Computed values

With r2SCAN+rVV10, we obtain for RbTl2LaS3 (rubidium thallium lanthanum sulfide) (space group No. 11) an atomic volume of 32.4 Å^3/atom.